DFT results

[rev-vdW-DF2] MgPd6Ga8 (R-3, #148), (0001) surface plane, 10.3 Å film: theoretical energy gap = 0.0 eV
[DFT (LDA)] LiSr2RuO6 (I4/m, #87): theoretical energy gap = 0.0 eV